{"compound": "Bi2Te2O7", "space_group": "C2/m", "system": "-1% uniaxial strain along [100]", "method": "DFT (r2SCAN)", "longest distance from Te to its first shell of neighbours [Å]": 2.214, "mean transverse strain [%]": 0.554}
{"compound": "rhombohedral Co2LiIO6", "space_group": "R3", "method": "SevenNet-0 (machine-learned potential)", "remark": "doubtful: it relaxed to a cell whose proportions differ from the given one's by over 8%", "bulk modulus [GPa]": 77}
{"compound": "monoclinic IrFe5", "space_group": "C2/m", "method": "DFT-PBEsol", "lowest optical phonon at the zone centre (negative if imaginary) [cm⁻¹]": 143.0}
{"compound": "tetragonal YCaSe2", "space_group": "P4/mmm", "method": "DFT (r2SCAN)", "resistivity from phonons at 300 K (in the basal plane) [μΩ cm]": 26.58, "resistivity from phonons at 300 K (along c) [μΩ cm]": 19.97, "electron-phonon coupling constant λ": 0.373, "electrons' mean free path at 300 K [nm]": 8.603}
{"compound": "monoclinic GeCl4", "space_group": "C2/c", "system": "at 3 GPa", "method": "B3PW91", "theoretical smallest direct gap [eV]": 5.771}
{"compound": "orthorhombic Pd2SrBaGe6", "space_group": "Amm2", "method": "WC", "theoretical band gap [eV]": 0.00}
{"compound": "cubic FeBaO3", "system": "at 3 GPa", "method": "DFT (r2SCAN)", "theoretical band gap [eV]": 0.00}
{"compound": "tetragonal AgMgCa", "space_group": "I4mm", "method": "hybrid DFT (HSE06)", "theoretical band gap [eV]": 0.00}
{"compound": "monoclinic InAl2", "space_group": "C2/m", "method": "RPA@r2SCAN", "remark": "doubtful: it includes the strain energy of another functional's geometry", "energy of formation [eV/atom]": 0.13}
{"compound": "D022 Al3Ta", "system": "-1% biaxial strain parallel to (001)", "method": "BEEF-vdW", "remark": "without LO-TO splitting", "top optical phonon [cm-1]": 367}
{"compound": "triclinic GaLiGeSeS3", "space_group": "P1", "method": "hybrid DFT (HSE06)", "theoretical smallest direct gap [eV]": 3.716}
{"compound": "LaNi3Cu2", "space_group": "P6/mmm", "method": "DFT (LDA)", "density of states within about 0.2 eV of the Fermi level [states/eV per atom]": 0.562}